Simulation summary

When a Ta–La defect pair (Ta_Hf–La_Hf) in ferroelectric orthorhombic hafnium(IV) oxide (energetically preferred configuration in each charge state) is calculated with DD-r2SCAN (remark: not checked against measurements), the Ω_rel at q = 0 is 10.9 Å³, the biaxial strain coefficient of the formation energy, (001) plane, tensile strain positive, charge state q = 0 is -219 meV/% and the formation energy change per unit tensile strain under [100] uniaxial stress, defect charge 0 is -69 meV/%.

We ran ωB97M-V/SMD//B3LYP-D4 on the breaking of the Sn-O bond by aqueous F⁻ in tin silicate modeled as the cluster SnF3-OSi(OH)3 (3 added explicit waters, c(etchant) = 1 mol/L, via initial addition of the new group to the metal) (remark: this method missed its lab check; includes the metal's uptake of water; the metal may hold too few waters; forms with a further bridge, which can be much lower, were left out) and found that its electronic energy of the reactant complex relative to the isolated reactants is -234.7 kJ/mol, its electronic energy ΔE of transition state 1 (2 hydrogen transfers and Sn–F bond formation) referenced to the free reactants is -171.7 kJ/mol, its electronic energy of the first intermediate (bond intact, new non-water ligand on the metal) relative to the separated reactants is -255.8 kJ/mol, its second-step (H transfer) transition-state electronic energy relative to the reactants at infinite separation is -218.9 kJ/mol, its E_el(INT2) − E_el(separated reactants) with the bond intact and a new non-H2O ligand on the metal is -228.6 kJ/mol and its electronic energy of the post-reaction complex with respect to the separated reactants is -238.3 kJ/mol.

When Sn on Al's site in luzonite Ga3AlAs4 [P-43m] (an ordered alloy) is calculated with r2SCAN with HSE06 band edges + a hydrogenic model with r2SCAN's band mass (remark: this method missed its lab check), the (+/0) level relative to the valence band maximum is 1.66 eV and the (+/0) level's depth below the conduction band minimum is 0.01 eV.

We ran HSE06 on r2SCAN geometries on an O atom (bonded to 3 In and 1 Ga at 1.88 to 2.35 Å) in amorphous In-Ga mixed oxide with a molar In-to-Ga ratio of 1:1 (defect-free, melt-quenched sample 6) (remark: such values missed their lab check; a learned potential made the glass) and found that its ¹⁷O C_Q is 2.40 MHz.

When an O atom (bonded to 3 In and 1 Zn; 3.02 Å from the defect) at an O vacancy (charge 0; the missing O was bonded to 3 In and 1 Zn; nearest metals In at 1.8 Å, In at 2.1 Å, Zn at 2.4 Å, In at 2.4 Å and Ga at 2.9 Å) in a-InGaZnO (In:Ga:Zn = 3:1:1) is calculated with LAK on r2SCAN geometries (remark: such values missed their lab check; a learned potential made the glass), the ¹⁷O C_Q is 3.02 MHz.

When the 12 In atoms in a-InGaZnO (In:Ga:Zn = 1:1:4) (defect-free, melt-quenched sample 5) is calculated with r2SCAN (remark: not checked against measurements; a learned potential made the glass), the one-sigma scatter of initial-state 1s BE shifts among In atoms is 0.28 eV, the lowest initial-state In 1s BE shift relative to the site average is -0.65 eV and the initial-state E_B,max − ⟨E_B⟩ for the In 1s level of these atoms is 0.53 eV.

We ran HSE06 on polar orthorhombic (Pca21) Hf0.25Zr0.75O2 with Ga on 12.5% of the cation sites and compensating vacancies on 3.12% of the O sites (stress-free, one quasi-random Zr21Hf7Ga4O62 cell, single domain, axis 1 the long one and 3 along the polarization as counted from fluorite) (remark: not checked against measurements; the polar phase is strongly distorted) and found that its elastic stiffness C44 is 67 GPa, its elastic stiffness C55 is 45 GPa and its elastic stiffness C66 is 74 GPa.

When a surface Cu atom (bonded to H and O; 1.0 Å below the adsorbate-free surface's top heavy atom; one of 2 alike) beside reacted SiH4 (split into SiH3 (on Cu and O) and H (on Cu)) on bare Cu2O(111) (coverage 0.81 per nm²) is calculated with r2SCAN on r2SCAN+rVV10 geometries (remark: another termination may be more stable; the surface is metastable, as it has a lower form; includes a rearrangement of the slab; other products may be lower), the Q_Bader of Cu (ground state) is 0.37 e and the Bader charge on core-ionised Cu, counting the hole's positive charge is 0.89 e.

We ran HSE06 on r2SCAN geometries on an In atom (neighbours O at 2.16, 2.21, 2.23, 2.25 and 2.32 Å; H at 1.80 Å; nearest metal Zn at 2.98 Å; 1.8 Å from the defect) at interstitial H (charge -1; as H on metal; nearest metals In at 1.8 Å, In at 2.7 Å, Zn at 2.9 Å, In at 2.9 Å and Zn at 3.5 Å) in amorphous In-Zn mixed oxide with a molar In-to-Zn ratio of 1:1 (remark: such values missed their lab check, which had only other elements; a learned potential made the glass; the structure isn't a minimum in HSE06; usually not the lowest form at this charge; the sign means little, as η is near 1) and found that its ¹¹⁵In quadrupolar coupling constant C_Q is 221 MHz and its η (EFG) is 0.94.

We ran PBEsol on an ordered alloy with As substituting for 1 of 16 Ge atoms in germanium [Fd-3m] (Ge15As (F-43m), uncharged cell, pure shear stress on (111) along [11-2], other stresses zero) and found that its true shear stress at a shear strain of 1.4% is 0.34 GPa, its true shear stress at a shear strain of 3.5% is 0.79 GPa, its true shear stress at a shear strain of 7% is 1.45 GPa, its true shear stress at a shear strain of 10.5% is 2.12 GPa, its true shear stress at a shear strain of 14% is 2.71 GPa and its true shear stress at a shear strain of 17.5% is 3.25 GPa.

When Ti–O bond cleavage by HCl in the titanium silicate cluster model TiF3-OSi(OH)3 in aqueous solution (3 additional explicit water molecules, 1 M preassociated etchant, incoming ligand binds to the metal first) is calculated with ωB97M-V/SMD//B3LYP-D4 (remark: this method missed its lab check; rough, as its top isn't a saddle; the metal has fewer neighbors than in many solids, so may react far more easily than its film; the metal may hold too few waters; ωB97M-V's barriers on metals are below measured ones; forms with a further bridge, which can be much lower, were left out), the ΔG‡(25 °C, largest rise from reactants or any earlier minimum) is 43.2 kJ/mol and the log10 of the per-bond transition state theory rate in s⁻¹ at 25 °C with 1 M preformed etchant complex is 5.2.

We ran r2SCAN+rVV10 on the ligand transfer F* + SOCl2 → Cl* + SOFCl, which hands Cl to the added Zr atom (originally bonded to 6 F) on β-ZrF4(100) bearing one additional ZrF4 unit (surface unit cell of 1.54 nm²) (remark: not checked against measurements) and found that its binding energy of the reactant on the surface before reaction (negative if bound) is -1.00 eV, its reaction energy from the separated reactants to the separated products is 0.22 eV, its reaction energy from the separated reactants to the adsorbed products, before desorption is -0.18 eV and its E_des(product) is 0.40 eV.

We ran r2SCAN+rVV10//rev-vdW-DF2 on SiH3N(CH3)2 adsorbed on Si-terminated IrSi(011) (b < a < c) precovered with 7.6 Cl nm⁻² (1.57 nm² surface supercell) (remark: the same calculation in rev-vdW-DF2 missed its lab check on clean surfaces; it may split as it lands) and found that its E_ad (negative = bound) is -0.42 eV.

We ran r2SCAN on a free-standing (11-20) slab, 0.65 nm thick, of molybdenum monophosphide [P-6m2] (4 atomic planes, ordered array of 5.6 F adatoms per nm² on the upper surface, at 300 K, current flow in the [0001] direction) (remark: not checked against measurements; very sensitive to the Fermi level) and found that its ballistic conductance per unit width for a Fermi level shift of -0.2 eV is 7.12 G₀/nm, its ballistic conductance per unit width for a Fermi level shift of -0.1 eV is 7.73 G₀/nm, its ballistic conductance per unit width for a Fermi level shift of +0.1 eV is 4.10 G₀/nm and its ballistic conductance per unit width for a Fermi level shift of +0.2 eV is 4.16 G₀/nm.

When aluminum monophosphide [F-43m] (stretched along [110], otherwise unconstrained) is calculated with r2SCAN, the Al-P bond length (most elongated bond of this type) under a tensile strain of 0% is 2.370 Å, the Al-P bond length (most elongated bond of this type) under a tensile strain of 1% is 2.378 Å, the Al-P bond length (most elongated bond of this type) under a tensile strain of 2.5% is 2.390 Å, the Al-P bond length (most elongated bond of this type) under a tensile strain of 5% is 2.411 Å, the Al-P bond length (most elongated bond of this type) under a tensile strain of 7.5% is 2.433 Å and the Al-P bond length (most elongated bond of this type) under a tensile strain of 10% is 2.457 Å.

We ran ωB97M-V//ωB97X-D3(BJ) on the gas-phase dissociation MgCp(tBu) → Mg(tBu) + Cp (remark: not checked against measurements) and found that its bond dissociation energy at 0 K is 3.58 eV.

When HfO2:(La,W) in the polar Pca2₁ phase, on 6.25% and 3.12% of cation sites respectively (no applied stress, one SQS realization with cell contents Hf29La2WO64) is calculated with PBEsol, the ⟨ε^S⟩, static relative permittivity is 24.6, the static dielectric tensor component ε_11 at fixed strain, with 1 along the long axis a is 21.5, the κ along b (static, fixed strain) is 27.6 and the ε_c at fixed strain (static, polar axis) is 24.6.

When Ag3Sn [Pmmn] (D0a, cell axes b < c < a, (001) plane sheared toward [010], stress-free in all other components) is calculated with r2SCAN, the bond distance r_Ag–Sn (bond with the largest elongation, shear strain 0%) is 2.994 Å, the bond distance r_Ag–Sn (bond with the largest elongation, shear strain 1.4%) is 3.016 Å, the bond distance r_Ag–Sn (bond with the largest elongation, shear strain 3.5%) is 3.058 Å, the bond distance r_Ag–Sn (bond with the largest elongation, shear strain 7%) is 3.141 Å, the bond distance r_Ag–Sn (bond with the largest elongation, shear strain 8.8%) is 3.191 Å and the bond distance r_Ag–Sn (bond with the largest elongation, shear strain 10.5%) is 3.243 Å.

We ran r2SCAN+rVV10//rev-vdW-DF2 on NH_ads + O_ads -> OH_ads + N_ads on Ti5Si3(0001) (mixed Si/Ti-terminated) (remark: the same calculation in rev-vdW-DF2 missed its lab check; run without spin, with rev-vdW-DF2's change with spin added; the program warned about an electronic state; an adsorbed atom has sunk below the surface; a much lower path may exist) and found that its reaction barrier referenced to the separately adsorbed reactants is 3.53 eV.

When gaseous RuH(PF3) (name: hydrido(trifluorophosphine)ruthenium) is calculated with G0W0@ωB97X-D3(BJ)//ωB97X-D3(BJ) (remark: not checked against measurements), the vertical ionization energy from occupied level 7 (counted from the HOMO, degenerate levels as one) is 11.5 eV, the vertical ionization energy from occupied level 8 (counted from the HOMO, degenerate levels as one) is 12.9 eV, the vertical ionization energy from occupied level 9 (counted from the HOMO, degenerate levels as one) is 15.1 eV, the vertical ionization energy from occupied level 10 (counted from the HOMO, degenerate levels as one) is 15.6 eV, the vertical ionization energy from occupied level 11 (counted from the HOMO, degenerate levels as one) is 16.7 eV and the vertical ionization energy from occupied level 12 (counted from the HOMO, degenerate levels as one) is 17.9 eV.

When an O atom (of a hydroxyl; neighbours Zn at 1.98 Å (which has 4 O), Ga at 2.03 Å (5 O); H at 0.968 Å; 0.97 Å from the defect) at interstitial H (charge +1; as a hydroxyl; nearest metals Zn at 2.3 Å, Ga at 2.4 Å, Zn at 2.8 Å, Ga at 3.0 Å and Ga at 3.1 Å) in amorphous Ga-Zn mixed oxide with a molar Ga-to-Zn ratio of 2:1 is calculated with r2SCAN with half a core hole (remark: such values missed their lab check; a learned potential made the glass), the oxygen K-edge absorption threshold shift ΔE relative to the same atom in the absence of the defect is 1.06 eV and the O K-edge absorption centroid shift relative to the same atom without the defect is 0.70 eV.

We ran harmonic transition-state theory on rev-vdW-DF2 on the reaction Ir(MeCp)(cod)* + O* → Ir(cyclo[C(CH2)CHCHCHCH])(cod)* + OH* on Ir(100) (cod: 1,5-cyclooctadiene) (remark: this method missed its lab check on barriers) and found that its log10 of the forward rate constant in s⁻¹ at 200 °C, per site at unit coverages is 8.8, its log10 of the forward rate constant in s⁻¹ at 300 °C, per site at unit coverages is 9.4 and its log10 of the forward rate constant in s⁻¹ at 400 °C, per site at unit coverages is 9.8.

We ran PBEsol on r2SCAN+rVV10 geometries on an unsupported slab model of β-Ga2O3(100) built from 6 cation layers of the C2/m crystal (indexed on a 12.2 × 3.0 × 5.8 Å cell, 2×1 cell, bare, doped with 1 Mg for Ga and 1 interstitial H per 35 Å² cell, dopants in the outermost cation layer) (remark: the same calculation in r2SCAN+rVV10 missed its lab check) and found that its E_seg relative to the middle of the film (negative means favorable) is -0.353 eV per Mg.

When a substitutional La impurity at the Ga site (La_Ga) in Ga3AlP4 [P-43m] (chemically ordered alloy, growth conditions giving the lowest formation energy, Δμ(La) = -2.62 eV, Δμ(Ga) = -0.05 eV with respect to elemental La and Ga) is calculated with r2SCAN with HSE06 band edges (remark: not converged with the cell's size; the defect may not keep this charge in a larger cell; not checked against measurements), the E_f(q = +2, E_F = E_VBM) is 3.65 eV and the E_f(q = -1, E_F = E_VBM) is 5.51 eV.